DFT results

Calculations on F migration by the interstitial mechanism in Ta4N5 [I4/m] (on the way F takes a site of N and pushes that atom out) with RPBE on rescaled r2SCAN geometries (remark: not checked against measurements; the barrier for three-dimensional diffusion is at rougher settings; one hop wasn't confirmed by a DFT saddle, so a barrier may be higher) yield a migration barrier for diffusion in three dimensions (without zero-point energy) of 3.38 eV and a migration barrier for diffusion in three dimensions (with zero-point energy from r2SCAN) of 3.37 eV.

Calculations on H_i in a-In-Ga-Mg-O (In:Ga:Mg = 1:1:1) (154-atom sample no. 2) with HSE06 + transition-state theory with r2SCAN prefactors (remark: a learned potential made the glass; the activation energy is too high, to judge by measurements on In-Ga-Zn oxides) yield an activation energy of the defect's diffusivity (charge +1, 100 to 400 °C) of 0.91 eV and a log10 of the diffusivity's Arrhenius prefactor in cm²/s (charge +1, 100 to 400 °C) of -2.9.

Calculations on the reaction OH* + NH3 → NH2* + H2O (surface group's replacement) on hydroxylated monoclinic HfO₂(1̄11), with 2.3 terminal OH and 2.3 bridging OH per nm² (1.31 nm² cell) with r2SCAN+rVV10 (remark: not checked against measurements; no saddle was found; the barrier may be largely the molecule's release from another site) yield an activation barrier (from the adsorbed state) of 2.25 eV.

With r2SCAN+rVV10, we obtain for the ligand transfer F* + HBr → Br* + HF, which hands Br to a top Hf atom (originally bonded to 6 F) on HfF₄(100) (1.52 nm² cell) a Bader charge of the reacting Hf atom at the transition state of 2.89 e, a Bader charge of the reacting F atom at the transition state of -0.70 e, a Bader charge of the reacting H atom at the transition state of 0.45 e and a Bader charge of the reacting Br atom at the transition state of -0.38 e.

Calculations on the gas-phase formation of SiH₃OCH₂CH₃ and HN(CH₃)₂ from SiH₃N(CH₃)₂ and CH₃CH₂OH by protonolysis with r2SCAN-D4//ωB97X-D3(BJ) yield a reaction enthalpy at 298 K of -43.4 kJ/mol.

Calculations on Zn₂SnO₄ (P₄₁₂₂) with W replacing 6.25% of the Zn atoms, i.e. 1.5×10²¹ W atoms per cm³ (periodic array of neutral dopants, site beside 6 O, at the undoped r2SCAN lattice, site symmetry 2, no spin-orbit coupling) with TASK on r2SCAN geometries (remark: the same calculation in HSE06 missed its lab check) yield a rise of the absorption edge (undoped host with as many electrons in rigid bands) of 1.284 eV, an optical effective mass (undoped host with as many electrons in rigid bands) of 0.487 m_e and a unscreened plasma energy (undoped host with as many electrons in rigid bands) of 2.09 eV.

With r2SCAN ΔSCF on r2SCAN+rVV10 geometries, we obtain for an I atom (in H2ISi; bonded to Si) of reacted SiH2I2 (split into FH2ISi (with F from the slab, with no bond to the surface) and I (on Si)) on F-covered Si(100)-p(2×1) with all dimers doubly occupied (one F per dimer Si) (coverage 0.85 per nm²) (remark: not checked against measurements; other products may be lower) a core-level I 3d5/2 binding-energy shift (relative to I bonded to Si in gaseous SiH2I2) of -0.63 eV, an initial-state part of the I 3d5/2 shift (relative to I bonded to Si in gaseous SiH2I2) of 0.46 eV and a final-state (screening) part of the I 3d5/2 shift (relative to I bonded to Si in gaseous SiH2I2) of -1.09 eV.

Calculations on an In atom (neighbours O at 2.14, 2.15, 2.18, 2.23, 2.23 and 2.37 Å; nearest metal Zn at 3.02 Å; 4.8 Å from the defect) at an O vacancy with one H 2.8 Å away (charge 0; as H on metal; the missing O was bonded to 2 In and 1 Ga; the metals nearest to the vacant site are Ga at 1.8 Å, Ga at 2.3 Å, In at 2.4 Å, Zn at 2.5 Å and In at 2.9 Å) in a-In–Ga–Zn–O with cation ratio In:Ga:Zn = 4:2:3 with HSE06 on r2SCAN geometries (remark: a learned potential made the glass; it may ionize in a larger cell; this form is never the stable one in HSE06) yield a net s spin on the atom (in its PAW sphere) of 0.003 electrons, a net p spin on the atom (in its PAW sphere) of 0.002 electrons and a net d spin on the atom (in its PAW sphere) of 0.001 electrons.

With r2SCAN + T-matrix, we obtain for Cu_Ga in gallium nitride (charge -1, 1 unpaired electron) (remark: not checked against measurements; the defect's scattering is probably a little low; a charged defect's resonance can depend on the cell's size; leaves out scattering by the defect's spin or reorientation) a lowest resonant phonon-scattering frequency (sharp or broad, from the scattering phase shifts) of 2.6 THz.

Calculations on the ligand redistribution RuOF₄(g) + SiH(CH₃)₃(g) → RuH(O)F₃(g) + SiF(CH₃)₃(g) with transition-state theory with Eckart tunneling on ωB97M-V//ωB97X-D3(BJ) (remark: not checked against measurements; a lower saddle may exist) yield a log10 of the reaction probability per collision (100 °C, high-pressure limit) of -8.3, a log10 of the reaction probability per collision (200 °C, high-pressure limit) of -7.7, a log10 of the reaction probability per collision (300 °C, high-pressure limit) of -7.3 and a log10 of the reaction probability per collision (400 °C, high-pressure limit) of -7.0.

Calculations on the band of the symmetric Ir-Si stretch of SiH bonded to three Ir (mixed with the bend of IrH bonded to 9 Ir and Si; 2 modes per cell) at the reacting site after the step SiH2Cl* → SiH2* + Cl* (earlier: SiH2Cl2 dissociates at its bond to Cl) on pristine Ir(111) slab (1.0 nm² cell) with GGA-PBEsol (remark: such values missed their lab check in r2SCAN+rVV10; one H had left the Si atom beforehand, which the equation doesn't show; the product may have lower forms) yield a harmonic wavenumber (intensity-weighted mean) of 432 cm-1.

With HSE06-D3(BJ)//r2SCAN+rVV10, we obtain for the reaction AsH3(g) → AsH2* + H* (dissociative adsorption; AsH2 goes to the Ga atom and H to the P atom) at two bonded surface atoms (bare Ga and bare P) on GaAs(110) surface without adsorbates (1.35 nm² cell) (remark: r2SCAN+rVV10 missed its lab check on barriers; the saddle may be that of another motion) an activation barrier (from an intermediate) of 1.04 eV, a transition-state energy (relative to the separated reactants) of 0.07 eV and a reverse barrier (from an intermediate) of 0.42 eV.